Computed values

| formula | space group | case | functional | remark | result |
|---|---|---|---|---|---|
| W2C | P-31m | Cl migration by the interstitial mechanism, in the fastest direction, within the (001) plane, under 1 bar of Cl2, as if the solution stayed dilute and no compound formed | r2SCAN+rVV10 + harmonic transition-state theory on rescaled r2SCAN geometries and vibrations | not checked against measurements; reaching this path from the most stable site may cost more | log₁₀[Φ/(atoms m⁻¹ s⁻¹)] at 100 °C -69.4; log₁₀[Φ/(atoms m⁻¹ s⁻¹)] at 400 °C -30.9; log₁₀[Φ/(atoms m⁻¹ s⁻¹)] at 800 °C -13.0 |
| rutile TiO2 | P42/mnm | Tc on Ti's site, charge +2, spin 1/2, about C2 symmetry, nucleus: O with 3 Ti at 1.87 to 2.00 Å, 4.6 Å from the atom with the most spin, mean of 4 alike | PBEsol on HSE06 geometries | - | isotropic hyperfine parameter a for ¹⁷O -1.14 MHz; ¹⁷O anisotropic HFCC A_aniso (A∥ = A_iso + 2A_aniso) -0.47 MHz; quadrupolar coupling constant χ of oxygen-17 1.05 MHz; site spin magnetisation (Voronoi-cell integration) 0.002 electrons |
| β-Si3N4(0001) (NH2: 6.0 nm⁻², NH: 6.0 nm⁻²) | - | band of the free N-H stretch of weakly hydrogen-bonded NH2 bonded to Si (one mode per cell) at the reacting site before the step N-HfCl2(NH2)* + NH3 → N-HfCl(NH2)2* + HCl (earlier: HfCl4 binds at N-H and loses Cl as HCl, then NH3 replaces the grafted group's Cl with NH2, releasing HCl), A_cell = 1.5 nm² | r2SCAN+rVV10 | not checked against measurements | infrared intensity per cell for polarization perpendicular to the surface 1.0 km/mol |
| interstitial C at the Σ5 (310)[001] symmetric tilt grain boundary in bcc Mo | - | 52-site bicrystal, 5.2 Å wide at its narrowest, GBs every 13 Å, one C atom per 0.31 nm² of GB, strained along the GB normal at 0 K with lateral lattice constants fixed, ε = 0 at the pristine bicrystal length, positive = tensile | DFT (r2SCAN) | not fully relaxed | axial stress at an applied strain of 15% 22.9 GPa |
| Nb4N3 | I4/mmm | dissolved V, rich limits set by the pure elements or spontaneous vacancies, ignoring other compounds | optB86b-vdW on r2SCAN geometries | the same calculation in r2SCAN missed its lab check | equilibrium activation energy for diffusion by the Nb vacancy mechanism, relative to its most stable site (Nb-rich limit) 5.17 eV; N-rich equilibrium activation enthalpy of diffusion via V_Nb, with its most stable site as the zero of energy 3.16 eV |
| SrTiO3–SrZrO3 perovskite superlattice with (110) orientation | - | 3/1 stacking of cation planes, fully relaxed cell, P21 symmetry, pseudocubic setting a ≤ b | DFT (LDA) | the same calculation in PBEsol on the r2SCAN+rVV10 structure missed its lab check | optical dielectric constant ε_opt (E ∥ a) 5.73; relative permittivity at optical frequencies for E ∥ b 5.80; high-frequency relative permittivity parallel to the c axis 5.48 |
| CH2CHCHCO adsorbed on Al/Ru-terminated RuAl(110) | - | - | RPBE//rev-vdW-DF2 | the same calculation in rev-vdW-DF2 missed its lab check | adsorption energy, with more negative values meaning stronger binding -1.33 eV; formation energy taking CH4(g), H2O(g) and H2(g) as reference states 5.39 eV |
| amorphous SiO2 with 4.1 OH per nm² | - | reaction O-H* + O-Mn(C5H5)* → (O)2Mn* + CpH (later ligand exchange; following O-H* + MnCp2 → O-Mn(C5H5)* + CpH; the grafted Mn is bonded to one O and one OH of the surface), 1.45 nm² cell | transition-state theory on HSE06-D3(BJ)//r2SCAN+rVV10 | r2SCAN+rVV10 missed its lab check on barriers; one patch of a glass that a learned potential made; the products lie above the transition state | log k (base 10, s⁻¹), 100 °C 5.0; log k (base 10, s⁻¹), 200 °C 6.6; log k (base 10, s⁻¹), 300 °C 7.7; log k (base 10, s⁻¹), 400 °C 8.4 |